First-principles data

According to detailed balance with unit sticking on optB88-vdW//rev-vdW-DF2, surface-bound MoBr₄ on silicon-terminated tetragonal MoSi₂(112) (remark: the same calculation in rev-vdW-DF2 missed its lab check on binding energies) has a log10 of the desorption rate constant in s⁻¹ (200 °C) of -12.8, a log10 of the desorption rate constant in s⁻¹ (300 °C) of -7.5 and a log10 of the desorption rate constant in s⁻¹ (400 °C) of -3.8.

At the r²SCAN level, a Zn atom (bonded to 5 O; to 4 O without the defect; 3.19 Å from the defect) at an O vacancy holding two H (charge 0; as two H on metals; the missing O was bonded to 1 In, 1 Ga and 1 Zn; nearest metals Zn at 2.6 Å, In at 2.6 Å, Ga at 2.7 Å, Zn at 2.9 Å and Zn at 3.2 Å) in amorphous InGaZnO4 of low density (5.53 g/cm³) (remark: such values missed their lab check; a learned potential made the glass) shows a quadrupole coupling C_Q of ⁶⁷Zn of 12.9 MHz and a field-gradient asymmetry η of 0.84.

According to r2SCAN+rVV10, one Sc atom on a substrate-free 1T-PtSe₂ single layer with an isolated Se vacancy in the upper atomic plane of Se (at the site where it settles coming from above, 47 atoms per repeat unit of the sheet) has a highest filled level relative to the vacuum (on the atom's side) of -5.21 eV and a lowest empty level relative to the vacuum (on the atom's side) of -5.13 eV.

At the r²SCAN level, ruthenium incorporated on the lanthanum sublattice in hexagonal La₂O₃ shows a distance from the Ru atom to its nearest neighbour, O (charge +5) of 1.90 Å, a displacement of the Ru atom from the lattice site (charge +5) of 0.50 Å, a distance from the Ru atom to its nearest neighbour, O (charge +3) of 1.77 Å, a displacement of the Ru atom from the lattice site (charge +3) of 0.45 Å, a distance from the Ru atom to its nearest neighbour, O (charge +2) of 2.00 Å and a displacement of the Ru atom from the lattice site (charge +2) of 0.26 Å.

According to rev-vdW-DF2, the formation of Ta(HBr)NBr₃* from Ta(NH)Br₄* on the N-terminated (10-11) facet of ε-phase TaN (remark: this method puts whole depositions too far uphill) has a reaction energy (each species adsorbed separately) of 1.50 eV.

At the B3LYP-D4/C-PCM level, HCl attack on a Sc(OH)₂(H₂O)-OSc(OH)₂(H₂O) cluster representing Sc₂O₃ with Sc–O bond rupture in aqueous medium (pathway with the new ligand coordinating to the metal first, 3 additional explicit waters, preformed etchant complex at 1 mol/L) (remark: this method missed its lab check; the metal has fewer neighbors than in many solids, so may react far more easily than its film; the metal may hold too few waters; ωB97M-V's barriers on metals are below measured ones; forms with a further bridge, which can be much lower, were left out) shows a Gibbs energy rise at 25 °C (between the two points that set ωB97M-V's barrier) of 54.9 kJ/mol.

According to optB88-vdW//rev-vdW-DF2, the decomposition of surface-bound RuO(CH₂CHCHCH₂) to surface-bound Ru(CH₂CHCHCH₂) and oxygen adatom on Ru(10-11) (remark: this method puts whole depositions too far uphill) has a reaction energy (each species adsorbed separately) of -0.25 eV.

At the optB88-vdW//rev-vdW-DF2 level, the dissociation of adsorbed CuH into adsorbed Cu and H on Cu(111) (remark: the same calculation in rev-vdW-DF2 missed its lab check) shows an activation barrier from the adsorbed reactant of 0.02 eV.

At the r2SCAN+rVV10 level, a vacancy of Se beside a vacancy of Se across the layer in free-standing monolayer SnSe (puckered) (remark: one charge is never the lowest in HSE06 (negative U); an unsure charge correction; such values missed their lab check) shows a transition level above valence band (+2/+1) of 0.28 eV, a transition level below conduction band (+2/+1) of 1.11 eV and a transition level relative to the vacuum level (+2/+1) of -4.37 eV.

At the harmonic transition-state theory on optB88-vdW//rev-vdW-DF2 level, the reaction N2* → 2 N* on Mo(110) precovered with 23.2 B per nm² (1.12 nm² cell) (remark: the same calculation in rev-vdW-DF2 missed its lab check on clean surfaces' barriers) shows a log10 of the forward rate constant in s⁻¹ (200 °C) of 11.9, a log10 of the forward rate constant in s⁻¹ (300 °C) of 12.1, a log10 of the forward rate constant in s⁻¹ (400 °C) of 12.3, a log10 of the backward rate constant in s⁻¹ (300 °C, per site at unit coverages) of -8.0 and a log10 of the reaction probability per collision from the gas (300 °C) of -0.8.

According to transition-state theory on r2SCAN+rVV10, tricarbonyl(cycloheptatriene)molybdenum adsorbed on a full inhibitor layer of acetic acid (bound by AcOH + NH2* → C2H3O2* + NH3; 4.3 per nm²), less one molecule per cell, on amorphous Si₃N₄ surface with 4.3 NH₂ nm⁻² and 4.3 NH nm⁻² (1.16 nm² surface unit cell, gas-phase pressure of 10 Pa) (remark: not checked against measurements; one patch of a glass that a learned potential made; the slab has a lower form; with estimated vibrations) has a log10 of the equilibrium fractional coverage by the intact molecule, ignoring reactions (250 °C) of -6.6.

At the detailed balance with unit sticking on r2SCAN+rVV10//rev-vdW-DF2 level, RuCp2 adsorbed on Al-terminated RuAl(100) (remark: the same calculation in rev-vdW-DF2 missed its lab check on binding energies) shows a log10 of the desorption rate constant in s⁻¹ (200 °C) of 10.0, a log10 of the desorption rate constant in s⁻¹ (300 °C) of 10.9 and a log10 of the desorption rate constant in s⁻¹ (400 °C) of 11.6.